Simulation summary

GGA-PBEsol run on single-layer CuInP2Se6 with the CuInP2S6 structure, at -1% biaxial strain, in a form with the mobile ion in the middle plane, moved towards the other metal, on the polar form's lattice (remark: not checked against measurements) finished: total energy referenced to the polar configuration = 35.3 meV per 10-atom cell